Computed values

| Compound | Symmetry | Case | Method | Remark | Surface energy [J/m2] |
|---|---|---|---|---|---|
| FeB-type YPt | Pnma | (010) surface, 9.0 Å film | DFT (PBEsol) | - | 1.52 |
| rhombohedral KScSTe | R3m | (112̄0) surface, 4.1 Å film | DFT (PBEsol) | doubtful: it includes the strain energy of another functional's geometry | 0.31 |
| Ni2AgSn | Fm-3m | (110) surface, 8.6 Å film | DFT (PBEsol) | - | 1.26 |
| rhombohedral CdSnPAs | R3m | (112̄0) surface, 8.5 Å film | PET-MAD-S 1.6 (machine-learned potential) | - | 0.59 |
| RuB2 | Pmmn | (100) surface, 5.7 Å film | PET-OMat-S (machine-learned potential) | - | 2.34 |
| Ruddlesden-Popper Ba₂ZrO₄ | - | (001) surface, 13.4 Å film | vdW-DF-cx | doubtful: it includes the strain energy of another functional's geometry | 0.78 |
| rock-salt InN | - | (001) surface, 4.7 Å film | SevenNet-l3i5 (machine-learned potential) | - | 0.63 |
| HfTiSi2 | P21/m | (110) surface, 6.0 Å film | DFT (PBE) | - | 2.04 |
| rhombohedral Ga₅As₂Sb₃ | R3m | (112̄0) surface, 6.3 Å film | MACE-MPA-0 (machine-learned potential) | - | 0.44 |
| tetragonal Sr₂MgWO₆ | - | (100) surface, 11.3 Å film | DFT (PBE) | - | 1.20 |
| rhombohedral Al₄BiAs₂Sb | R3m | (112̄0) surface, 6.4 Å film | MACE-MPA-0 (machine-learned potential) | - | 0.43 |
| hexagonal WN | P6₃mc | (101̄0) surface, 7.5 Å film | DFT (PBEsol) | doubtful: the cells may differ in a second way, such as a distortion that only some of them made, so their differences needn't come from the stated change | 1.63 |
| monoclinic Ti₂SiGe | C2/m | (010) surface, 3.7 Å film | DFT (PBE) | - | 1.61 |
| CdZnSe2 | P3m1 | (11-20) surface, 4.1 Å film | MACE-MPA-0 (machine-learned potential) | - | 0.19 |
| orthorhombic NiGe | Pnma | (010) surface, 6.9 Å film | PET-OMat-S (machine-learned potential) | - | 1.36 |
| monoclinic Co₆Pd | C2/m | (100) surface, 4.2 Å film | vdW-DF-C09 | doubtful: it includes the strain energy of another functional's geometry | 2.99 |
| cubic NiCuSi | F4̄3m | (110) surface, 7.6 Å film | PET-OMat-S (machine-learned potential) | - | 1.37 |
| trigonal NbWMo | P3m1 | (112̄0) surface, 9.0 Å film | r2SCAN meta-GGA | doubtful: it includes the strain energy of another functional's geometry | 2.91 |
| beta-WP₂ | - | (010) surface, 16.7 Å film | DFT (PBEsol) | - | 1.71 |
| WMo2Si6 | C222 | (001) surface, 6.6 Å film | PW91 | doubtful: it includes the strain energy of another functional's geometry | 1.93 |
| orthorhombic ScCoSn | Fmmm | (110) surface, 9.1 Å film | SevenNet-0 (machine-learned potential) | - | 0.96 |
| hexagonal ScCd₃ | P6₃/mmc | (0001) surface, 12.0 Å film | DFT (PBEsol) | - | 0.93 |
| NiAs2 | Fm-3m | (111) surface, 13.4 Å film | PW91 | doubtful: it includes the strain energy of another functional's geometry | 0.56 |
| monoclinic GeCSi₆ | Cm | (010) surface, 3.7 Å film | DFT (PBE) | - | 0.91 |